spinel Lu2CdSe4, +1% biaxial strain parallel to (110) / GGA-PBEsol / density 6.820 g/cm³ / mean distance to the nearest neighbour 2.684 Å / shortest distance from Lu to its first shell of neighbours 2.781 Å / longest distance from Lu to its first shell of neighbours 2.788 Å / strain normal to the (110) plane -0.978 %; vs observed: unstrained Lu2CdSe4 (spinel, Fd-3m): density = 6.7 g/cm³
manganese gallium aluminum boride Mn4GaAlB4 (C2/m, #12) / revPBE / density of states within about 0.2 eV of the Fermi level 0.525 states/eV per atom / spin polarisation near the Fermi level 37.94 % / largest spin moment on one atom 0.461 μB
ScInGa2O6 (R3), at 6 GPa / GGA-PBE / theoretical band gap 3.04 eV
MgGeO2 (Amm2) / rev-vdW-DF2 / hole mass (harmonic mean over directions) 0.540 m_e